When MgCd2Sn2Te5 (R-3m) is calculated with DFT (r2SCAN), the formation energy is -0.5 eV per atom.
When the lead chromium oxide PbCr₂O₅ (#11) is calculated with rMS-RPBEl (remark: not the ground state; doubtful: it includes the strain energy of another functional's geometry), the formation energy is -1.5 eV per atom.
We ran MACE-MPA-0 (machine-learned potential) on the Mn-Co-Al compound MnCo₂Al₃ (#123) and found that its formation energy is -0.5 eV per atom.
We ran DFT (LDA) on the Au-Cu-Zn compound Au₂CuZn (#123) (remark: doubtful: it includes the strain energy of another functional's geometry) and found that its formation energy is -0.1 eV per atom.
We ran LAK on Hf₄S₃Se₇Sn (#156) (remark: doubtful: it includes the strain energy of another functional's geometry) and found that its formation energy is -1.3 eV per atom.
We ran DFT (PBEsol) on Hf2FeSi (Cmcm) and found that its formation energy is -0.6 eV per atom.
When BaSrPt2Zn3 (Cm) is calculated with DFT (r2SCAN), the formation energy is -0.6 eV per atom.
When B₂GaP₂Sb (#156) is calculated with RPA@r2SCAN, the formation energy is -0.1 eV per atom.
When the Pt-Cu-Ga compound Pt₂Cu₂Ga (#166) is calculated with AM05 (remark: doubtful: it includes the strain energy of another functional's geometry), the formation energy is -0.1 eV per atom.
When the Cd-Ga compound CdGa₂ (#139) is calculated with hybrid DFT (HSE06) (remark: doubtful: it relaxed to a cell whose proportions differ from the given one's by over 8%), the formation energy is 0.1 eV per atom.
When B₂GeMnO₆ (#148) (ferromagnetically ordered) is calculated with DFT (PBEsol), the formation energy is -2.0 eV per atom.
We ran rVV10 on silicon disulfide (#194) and found that its formation energy is -0.2 eV per atom. In the lab, SiS2 (Ibam) shows a formation enthalpy of -250.6 kJ/mol (298 K).
We ran MACE-MPA-0 (machine-learned potential) on the Zr-Mo-Ag compound Zr₂MoAg (#123) and found that its formation energy is -0.1 eV per atom.
When As₄CdGa₄Se (#8) is calculated with SevenNet-0 (machine-learned potential), the formation energy is -0.4 eV per atom.
We ran DFT (PBEsol) on Al₃BPSb₃ (#160) and found that its formation energy is 0.2 eV per atom.
We ran r2SCAN-L on the Rh-Ni compound RhNi₇ (#225) (remark: doubtful: it includes the strain energy of another functional's geometry) and found that its formation energy is 0.0 eV per atom.
When C₂Pb₂TiZr₃ (#156) is calculated with DFT (r2SCAN), the formation energy is -0.8 eV per atom.
We ran hybrid DFT (HSE06) on the V-Nb-Cu compound V₂NbCu₃ (#123) and found that its formation energy is 0.2 eV per atom.
We ran vdW-DF-cx on the Ta-Ir-Rh-Co compound Ta₄IrRhCo₂ (#38) (remark: doubtful: it includes the strain energy of another functional's geometry) and found that its formation energy is -0.3 eV per atom.
We ran SevenNet-0 (machine-learned potential) on InLaSeTe (#160) and found that its formation energy is -1.3 eV per atom.
We ran optB88-vdW on In3Al2As5 (R3m) (remark: doubtful: it includes the strain energy of another functional's geometry) and found that its formation energy is -0.4 eV per atom.
When Ge2Sb2Se5 (P3m1) is calculated with r2SCAN+rVV10, the formation energy is -0.2 eV per atom.
We ran PET-OMAD-S (machine-learned potential) on CuGePS (#160) and found that its formation energy is -0.3 eV per atom.
We ran hybrid DFT (HSE06) on the magnesium lutetium tantalum oxide Mg₂LuTaO₆ (#146) and found that its formation energy is -3.1 eV per atom.
When the lanthanum copper oxide LaCu₂O₄ (#88) is calculated with GAM (remark: doubtful: it includes the strain energy of another functional's geometry), the formation energy is -1.3 eV per atom.
We ran PET-OMat-S (machine-learned potential) on GeHg₂P₄Si (#82) and found that its formation energy is 0.0 eV per atom.
We ran PET-OMat-S (machine-learned potential) on the titanium iridium boride Ti₂Ir₆B (#225) and found that its formation energy is -0.7 eV per atom.
We ran r2SCAN+D3(BJ) on C28F14S2 (P-1) and found that its formation energy is -0.6 eV per atom.
When CaMg6Lu (P-6m2) is calculated with DFT (PBEsol), the formation energy is 0.0 eV per atom.
We ran DFT (PBEsol) on the Ta-Mn-Ni compound Ta₂MnNi (#123) and found that its formation energy is -0.2 eV per atom.
When the W-Au compound W₂Au (#12) is calculated with PET-OMat-S (machine-learned potential), the formation energy is 0.4 eV per atom.
We ran hybrid DFT (HSE06) on the beryllium manganese oxide BeMnO₂ (#122) (remark: not the ground state) and found that its formation energy is -2.3 eV per atom.